formula	case	method	remark	result
Si(001)-(2×1):H with non-rebonded SB steps	reaction BCl3(g) + H* → BCl2* + HCl(g) (exchange with a surface group; the two bonds swap partners) at a surface Si atom at a step's edge, 4.73 nm² cell	rev-vdW-DF2//r2SCAN+rVV10	not checked against measurements	energy barrier measured from the adsorbed state 1.89 eV; saddle-point energy relative to the separated reactants 1.59 eV; reverse activation energy from the adsorbed products 1.21 eV; overall kinetic barrier for reaction and desorption (largest cumulative climb between any state and a later one) 1.89 eV
α-cristobalite SiO2(101) with 4.9 single Si-OH groups per nm²	etch step (*O)SiF3 + HF(g) → *OH + SiF4(g) (HF breaking the last Si-O back bond; once the site has reacted with 2 HF), 1.63 nm² cell	r2SCAN+rVV10	this method missed its lab check on barriers	energy barrier from the adsorbed state 1.30 eV; transition-state energy vs. reactants at infinite separation 0.56 eV; reverse activation energy from the adsorbed products 1.00 eV